Calculated properties

At the r2SCAN level, Sc<sub>6</sub>Co<sub>2</sub>Sn (space group Immm, orthorhombic) shows an electrons per atom (filled shells, Sc 3d) of 1.9, a band centre from the Fermi level (filled shells, Sc 3d) of -1.46 eV, an electrons per atom (filled shells, Co 3d) of 8.0, a band centre from the Fermi level (filled shells, Co 3d) of -1.74 eV, an electrons per atom (filled shells, Sn 5s) of 1.4 and a band centre from the Fermi level (filled shells, Sn 5s) of -7.89 eV.

According to r2SCAN, LiLa2VO6 (space group P-1) has an electrons per atom (filled shells, La 5d) of 1.1, a band centre from the valence band top (filled shells, La 5d) of -1.92 eV, an electrons per atom (filled shells, La 4f) of 0.2, a band centre from the valence band top (filled shells, La 4f) of -0.97 eV, an electrons per atom (filled shells, V 3d) of 3.0 and a band centre from the valence band top (filled shells, V 3d) of -3.64 eV.

According to r2SCAN+rVV10, WNBr<sub>3</sub> (space group P-1, triclinic) has an electrons per atom (filled shells, W 5d) of 3.7, a band centre from the valence band top (filled shells, W 5d) of -3.55 eV, an electrons per atom (filled shells, N 2p) of 3.8, a band centre from the valence band top (filled shells, N 2p) of -3.40 eV, an electrons per atom (filled shells, Br 4p) of 5.2 and a band centre from the valence band top (filled shells, Br 4p) of -1.72 eV.

At the r2SCAN+rVV10 level, Li<sub>2</sub>Pb<sub>3</sub>ThTe<sub>6</sub> (space group C2/m, monoclinic) shows an electrons per atom (filled shells, Pb 6s) of 2.0, a band centre from the valence band top (filled shells, Pb 6s) of -7.56 eV, an electrons per atom (filled shells, Pb 6p) of 1.7, an electrons per atom (filled shells, Th 6d) of 2.4, an electrons per atom (filled shells, Th 5f) of 0.6 and a band centre from the valence band top (filled shells, Th 5f) of -1.36 eV.

At the r2SCAN+rVV10 level, Sr<sub>3</sub>La<sub>2</sub>Pt<sub>4</sub>Zn<sub>2</sub> (space group P-3m1, trigonal) shows an electrons per atom (filled shells, Zn 3d) of 10 and a band centre from the Fermi level (filled shells, Zn 3d) of -7.44 eV.

At the r2SCAN+rVV10 level, C<sub>16</sub>H<sub>12</sub>ClFN<sub>2</sub> (space group P-1, triclinic) shows an electrons per atom (filled shells, Cl 3p) of 5.1, a band centre from the valence band top (filled shells, Cl 3p) of -4.21 eV, an electrons per atom (filled shells, F 2p) of 5.3 and a band centre from the valence band top (filled shells, F 2p) of -6.49 eV.

According to r2SCAN, PtCu2Au (space group Pmmm) has an electrons per atom (filled shells, Pt 5d) of 9.2, a band centre from the Fermi level (filled shells, Pt 5d) of -2.90 eV, an electrons per atom (filled shells, Cu 3d) of 9.8, a band centre from the Fermi level (filled shells, Cu 3d) of -2.35 eV, an electrons per atom (filled shells, Au 5d) of 9.7 and a band centre from the Fermi level (filled shells, Au 5d) of -4.69 eV.

At the r2SCAN level, Ba2CaBiO6 (space group R-3) shows an electrons per atom (filled shells, O 2p) of 5.1 and a band centre from the Fermi level (filled shells, O 2p) of -1.29 eV.

At the r2SCAN level, VMnRuAl (space group P4mm, tetragonal) shows an electrons per atom (filled shells, Al 3p) of 2.4 and a band centre from the Fermi level (filled shells, Al 3p) of -4.00 eV.

At the r2SCAN level, Am<sub>2</sub>O<sub>2</sub>Se (space group P-3m1, trigonal) shows an electrons per atom (filled shells, Se 4p) of 4.4 and a band centre from the Fermi level (filled shells, Se 4p) of -2.67 eV.

According to r2SCAN, ScRhSb (space group F-43m) has an electrons per atom (filled shells, Sc 3d) of 1.7, a band centre from the Fermi level (filled shells, Sc 3d) of -1.87 eV, an electrons per atom (filled shells, Rh 4d) of 8.5, a band centre from the Fermi level (filled shells, Rh 4d) of -2.33 eV, an electrons per atom (filled shells, Sb 5s) of 1.6 and a band centre from the Fermi level (filled shells, Sb 5s) of -9.68 eV.

At the r2SCAN level, Zr2CuZn2 (space group C2/m) shows an electrons per atom (filled shells, Zr 4d) of 3.4, a band centre from the Fermi level (filled shells, Zr 4d) of -1.54 eV, an electrons per atom (filled shells, Cu 3d) of 9.7, a band centre from the Fermi level (filled shells, Cu 3d) of -3.23 eV, an electrons per atom (filled shells, Zn 3d) of 9.9 and a band centre from the Fermi level (filled shells, Zn 3d) of -7.23 eV.

At the r2SCAN level, K2SnS6O21 (space group P-3) shows an electrons per atom (filled shells, K 3p) of 6.0, a band centre from the valence band top (filled shells, K 3p) of -10.05 eV, an electrons per atom (filled shells, Sn 5s) of 0.6, a band centre from the valence band top (filled shells, Sn 5s) of -9.03 eV, an electrons per atom (filled shells, Sn 5p) of 1.0 and a band centre from the valence band top (filled shells, Sn 5p) of -6.76 eV.

At the r2SCAN level, FeRhIr<sub>4</sub> (space group Pmmm, orthorhombic) shows an electrons per atom (filled shells, Fe 3d) of 6.5, a band centre from the Fermi level (filled shells, Fe 3d) of -3.35 eV, an electrons per atom (filled shells, Rh 4d) of 8.2, a band centre from the Fermi level (filled shells, Rh 4d) of -3.33 eV, an electrons per atom (filled shells, Ir 5d) of 7.9 and a band centre from the Fermi level (filled shells, Ir 5d) of -3.84 eV.

According to r2SCAN+U, Mn<sub>7</sub>FeO<sub>10</sub>Cl<sub>3</sub> (space group Fm-3m, cubic) has an electrons per atom (filled shells, Mn 3d) of 5.0, a band centre from the valence band top (filled shells, Mn 3d) of -3.45 eV, an electrons per atom (filled shells, Fe 3d) of 5.6, a band centre from the valence band top (filled shells, Fe 3d) of -5.80 eV, an electrons per atom (filled shells, O 2p) of 5.1 and a band centre from the valence band top (filled shells, O 2p) of -3.26 eV.

At the r2SCAN level, IrSi<sub>3</sub>As<sub>2</sub> (space group P1, triclinic) shows an electrons per atom (filled shells, Ir 5d) of 8.1, a band centre from the valence band top (filled shells, Ir 5d) of -3.11 eV, an electrons per atom (filled shells, Si 3p) of 2.6, a band centre from the valence band top (filled shells, Si 3p) of -3.74 eV, an electrons per atom (filled shells, As 4s) of 1.5 and a band centre from the valence band top (filled shells, As 4s) of -11.10 eV.

At the r2SCAN level, Ru3Rh2Pt (space group C2/m) shows an electrons per atom (filled shells, Ru 4d) of 7.1, a band centre from the Fermi level (filled shells, Ru 4d) of -3.20 eV, an electrons per atom (filled shells, Rh 4d) of 8.2, a band centre from the Fermi level (filled shells, Rh 4d) of -3.00 eV, an electrons per atom (filled shells, Pt 5d) of 8.8 and a band centre from the Fermi level (filled shells, Pt 5d) of -3.98 eV.

At the r2SCAN level, Ni<sub>2</sub>IrGa<sub>3</sub> (space group P4/mmm, tetragonal) shows an electrons per atom (filled shells, Ni 3d) of 8.9, a band centre from the Fermi level (filled shells, Ni 3d) of -2.19 eV, an electrons per atom (filled shells, Ir 5d) of 8.1, a band centre from the Fermi level (filled shells, Ir 5d) of -3.42 eV, an electrons per atom (filled shells, Ga 4s) of 1.0 and a band centre from the Fermi level (filled shells, Ga 4s) of -8.16 eV.

At the r2SCAN level, Ta<sub>4</sub>GeC<sub>2</sub>S (space group P-6m2, hexagonal) shows an electrons per atom (filled shells, Ta 5d) of 3.9, a band centre from the Fermi level (filled shells, Ta 5d) of -4.27 eV, an electrons per atom (filled shells, Ge 4s) of 1.4, a band centre from the Fermi level (filled shells, Ge 4s) of -9.34 eV, an electrons per atom (filled shells, Ge 4p) of 2.9 and a band centre from the Fermi level (filled shells, Ge 4p) of -3.49 eV.

According to r2SCAN, Ni<sub>2</sub>RhPtSi<sub>2</sub> (space group P4mm, tetragonal) has an electrons per atom (filled shells, Ni 3d) of 8.9, a band centre from the Fermi level (filled shells, Ni 3d) of -2.22 eV, an electrons per atom (filled shells, Rh 4d) of 8.5, a band centre from the Fermi level (filled shells, Rh 4d) of -2.61 eV, an electrons per atom (filled shells, Pt 5d) of 9.0 and a band centre from the Fermi level (filled shells, Pt 5d) of -4.00 eV.

At the r2SCAN level, MgAg<sub>6</sub>In<sub>5</sub> (space group C2/m, monoclinic) shows an electrons per atom (filled shells, Ag 4d) of 9.8, a band centre from the Fermi level (filled shells, Ag 4d) of -5.13 eV, an electrons per atom (filled shells, In 5s) of 1.3, a band centre from the Fermi level (filled shells, In 5s) of -5.54 eV, an electrons per atom (filled shells, In 5p) of 2.4 and a band centre from the Fermi level (filled shells, In 5p) of -3.54 eV.

At the r2SCAN level, YZn (space group Cmcm, orthorhombic) shows an electrons per atom (filled shells, Y 4d) of 2.4, a band centre from the Fermi level (filled shells, Y 4d) of -1.38 eV, an electrons per atom (filled shells, Zn 3d) of 9.9 and a band centre from the Fermi level (filled shells, Zn 3d) of -7.14 eV.

At the r2SCAN+U level, TiV<sub>2</sub>O<sub>4</sub> (space group Fd-3m, cubic) shows an electrons per atom (filled shells, Ti 3d) of 2.0, a band centre from the valence band top (filled shells, Ti 3d) of -5.68 eV, an electrons per atom (filled shells, V 3d) of 3.5, a band centre from the valence band top (filled shells, V 3d) of -1.54 eV, an electrons per atom (filled shells, O 2p) of 5.0 and a band centre from the valence band top (filled shells, O 2p) of -5.61 eV.

At the r2SCAN level, YRh<sub>3</sub>Sn<sub>2</sub> (space group P6mm, hexagonal) shows an electrons per atom (filled shells, Y 4d) of 1.8, a band centre from the Fermi level (filled shells, Y 4d) of -2.71 eV, an electrons per atom (filled shells, Rh 4d) of 8.5, a band centre from the Fermi level (filled shells, Rh 4d) of -2.54 eV, an electrons per atom (filled shells, Sn 5s) of 1.3 and a band centre from the Fermi level (filled shells, Sn 5s) of -8.28 eV.